GGA-PBE gives WMoSe2Te2 in P2_1/m, No. 11 (+1.6% biaxial strain in the (001) plane) a N(E) within ~0.4 eV of E_F of 0.324 states/eV per atom.
LAK gives TaNbMoSi6 in P222_1, No. 17 (P2221 order with 0% unlike pairs) a N(E) within ~0.4 eV of E_F of 0.259 states/eV per atom.
r²SCAN gives Ti3TaNb2C6 in P-6, No. 174 (on the lattice of V3TaNb2C6) a N(E) within ~0.4 eV of E_F of 0.596 states/eV per atom.
LDA (VWN) gives ZrTi2NbO8 in P-1, No. 2 (remark: doubtful) a N(E) within ~0.4 eV of E_F of 0.362 states/eV per atom.
GGA-PBE predicts that Hf2Ta5C7 in I4/mmm, No. 139 (+3% uniaxial strain along [110]) has a N(E) within ~0.4 eV of E_F of 0.297 states/eV per atom, a strain energy per atom of 18.08 meV atom⁻¹ and a uniaxial stress (tension positive) of 15.86 GPa.
rSCAN gives NbWS2Se2 in Pm, No. 6 a N(E) within ~0.4 eV of E_F of 0.359 states/eV per atom.
GGA-PBEsol gives Hf2Zr5CN6 in Cm, No. 8 (-2.4% biaxial strain in the (001) plane) a N(E) within ~0.4 eV of E_F of 0.278 states/eV per atom, a strain energy per atom of 23.32 meV atom⁻¹ and a ⟨σ_∥⟩ (tension positive) of -13.47 GPa.
GGA-PBEsol gives Ti3W9Al4 in C2, No. 5 a N(E) within ~0.4 eV of E_F of 0.722 states/eV per atom.
GGA-PBE gives VTiGe2 in Immm a N(E) within ~0.4 eV of E_F of 0.669 states/eV per atom.
GGA-PBEsol predicts that WMo6CrN8 in Pm (+2% biaxial strain in the (001) plane) has a N(E) within ~0.4 eV of E_F of 0.474 states/eV per atom.
r²SCAN gives ZrTa3Si2 in Pmc2_1, No. 26 (+1.5% biaxial strain in the (001) plane) a N(E) within ~0.4 eV of E_F of 0.548 states/eV per atom.
GGA-PBE predicts that V4W4SnSi3 in P-43m, No. 215 has a N(E) within ~0.4 eV of E_F of 1.004 states/eV per atom, a spin polarization near E_F of -10.71 % and a largest local magnetic moment (spin contribution) of 1.125 μB.
GGA-PBE predicts that NaNbOH3 in P-1, No. 2 (at 6 GPa) has a N(E) within ~0.4 eV of E_F of 0.229 states/eV per atom.
GGA-PBE predicts that NbHf3O8 in P2/m, No. 10 (remark: doubtful) has a N(E) within ~0.4 eV of E_F of 0.263 states/eV per atom.
DFT-LDA gives MnCoNi2 in Pmmm a N(E) within ~0.4 eV of E_F of 1.380 states/eV per atom and a largest local magnetic moment (spin contribution) of 2.696 μB.
GGA-PBEsol predicts that HfZrTiN3 in C2/c, No. 15 has a N(E) within ~0.4 eV of E_F of 0.376 states/eV per atom and an E − E(Imm2 ordering) of -0.756 meV atom⁻¹.
DFT-LDA gives CdSnTe2 in Cmmm, No. 65 (+1.5% shear strain between [010] and [001]) (remark: doubtful) a N(E) within ~0.4 eV of E_F of 0.214 states/eV per atom.
r²SCAN gives Ta2Nb2ZrMoN6 in P-6, No. 174 a N(E) within ~0.4 eV of E_F of 0.122 states/eV per atom.
DFT-LDA predicts that Cr2Nb2C3Si in P3m1 (-0.5% biaxial strain in the (0001) plane) has a N(E) within ~0.4 eV of E_F of 0.735 states/eV per atom, a spin polarization near E_F of 13.97 %, a largest local magnetic moment (spin contribution) of 1.059 μB, a strain energy per atom of 0.708 meV atom⁻¹ and a ⟨σ_∥⟩ (tension positive) of -1.925 GPa.
GGA-PBE gives CdNi3O4 in C2/m, No. 12 (+2.25% shear strain between [100] and [001]) a N(E) within ~0.4 eV of E_F of 0.199 states/eV per atom and a largest local magnetic moment (spin contribution) of 1.550 μB.
GGA-PBE gives Ti12BCSi4 in P-62m, No. 189 (+1.6% biaxial strain in the (0001) plane) a N(E) within ~0.4 eV of E_F of 0.638 states/eV per atom, a strain energy per atom of 6.721 meV atom⁻¹ and a ⟨σ_∥⟩ (tension positive) of 4.559 GPa.
GGA-PBEsol gives ZrWMo2S8 in Pmm2 (+2% uniaxial strain along [100]) (remark: doubtful: the average over energy may be far from the value at the Fermi level itself, and can even change the other way) a N(E) within ~0.4 eV of E_F of 0.312 states/eV per atom.
GGA-PBEsol predicts that NbZr3O8 in R-3m, No. 166 (at 7.5 GPa) (remark: doubtful) has a N(E) within ~0.4 eV of E_F of 0.315 states/eV per atom.
GGA-PBEsol predicts that Sn3GeSi3 in Cm, No. 8 (+1.5% shear strain between [001] and [010]) has a N(E) within ~0.4 eV of E_F of 0.086 states/eV per atom, a strain energy per atom of 0.778 meV atom⁻¹ and a shear stress σ_s of 0.644 GPa.